Simulation summary

V2CrNi9 (P4/mmm, No. 123) | r2SCAN meta-GGA | V-3d N(E_F) per eV per V atom 0.93 | Cr-3d N(E_F) per eV per Cr atom 0.87 | Ni-3d N(E_F) per eV per Ni atom 0.29
La8PtGe5 (I-4, No. 82) | r2SCAN meta-GGA | La-5d N(E_F) per eV per La atom 0.36 | La-4f N(E_F) per eV per La atom 0.028 | Pt-5d N(E_F) per eV per Pt atom 0.034 | Ge-4s N(E_F) per eV per Ge atom 0.005 | Ge-4p N(E_F) per eV per Ge atom 0.077
Sr3Ni3Ga8 (Immm, No. 71) | r2SCAN meta-GGA | Sr-4d N(E_F) per eV per Sr atom 0.23 | Ni-3d N(E_F) per eV per Ni atom 0.34 | Ga-4s N(E_F) per eV per Ga atom 0.025 | Ga-4p N(E_F) per eV per Ga atom 0.23
La12ZnAl3 (P4/mmm, No. 123) | r2SCAN meta-GGA | La-5d N(E_F) per eV per La atom 1.24 | La-4f N(E_F) per eV per La atom 0.13 | Zn-3d N(E_F) per eV per Zn atom 0.012 | Al-3p N(E_F) per eV per Al atom 0.59
CeIrAlH2 (P63/mmc, No. 194) | r2SCAN meta-GGA | Ce-5d N(E_F) per eV per Ce atom 0.69 | Ce-4f N(E_F) per eV per Ce atom 0.52 | Ir-5d N(E_F) per eV per Ir atom 0.23 | Al-3p N(E_F) per eV per Al atom 0.50 | H-1s N(E_F) per eV per H atom 0.007
Ti2Nb5Rh (Pbam, No. 55) | r2SCAN meta-GGA | Ti-3d N(E_F) per eV per Ti atom 1.48 | Nb-4d N(E_F) per eV per Nb atom 0.97 | Rh-4d N(E_F) per eV per Rh atom 0.37
HoCoC (P42/mmc, No. 131) | r2SCAN meta-GGA | Ho-5d N(E_F) per eV per Ho atom 0.083 | Co-3d N(E_F) per eV per Co atom 0.56 | C-2p N(E_F) per eV per C atom 0.088
Au8Sn2Si (C2/m, No. 12) | r2SCAN meta-GGA | Au-5d N(E_F) per eV per Au atom 0.10 | Sn-5s N(E_F) per eV per Sn atom 0.11 | Sn-5p N(E_F) per eV per Sn atom 0.43 | Si-3p N(E_F) per eV per Si atom 0.42